Calculated properties

formula; space group; case; method; remark; result
MgPtCuGa; F-43m; -; r2SCAN meta-GGA; -; V/N 14 Å³ per atom
Y2AuCu; P4/mmm; -; PET-MAD-S 1.6 (machine-learned potential); -; V/N 22 Å³ per atom
Cs2HgGeSe4; I-42m; -2.4% uniaxial strain along [110]; r2SCAN meta-GGA; -; V/N 33 Å³ per atom
Al2HfN2; R-3m; on the lattice of Sc2HfN2; r2SCAN+D3(BJ); without LO-TO splitting; highest optical phonon frequency at Γ 383 1/cm